First-principles data

## amorphous GaZnO_x (Ga/Zn = 1/1), Ga atom (with a share of the trapped electrons; neighbours O at 1.88 and 1.92 Å; H at 1.69 Å; nearest metal Ga at 2.47 Å; 1.09 Å from the defect) at an O vacancy holding one H (charge -1; as H on metal; the missing O was bonded to 2 Ga and 2 Zn; nearest metals Ga at 1.1 Å, Ga at 1.7 Å, Zn at 2.3 Å, Zn at 2.4 Å and Zn at 3.5 Å)
r2SCAN ΔSCF results
remark: not checked against measurements; a learned potential made the glass; metals trap two of the electrons; without the cell's charged background, about 0.2 eV higher per unit of positive charge
core-level Ga 2p binding-energy shift (relative to its element's mean in the defect-free film): -0.25 eV

## Ru<sub>2</sub>Al<sub>3</sub> intermetallic in No. 139, point defect Be<sub>Al</sub>, lowest-energy inequivalent site
optB86b-vdW on r2SCAN geometries results
remark: not checked against measurements
solution energy (against bulk Be and bulk Al): 0.83 eV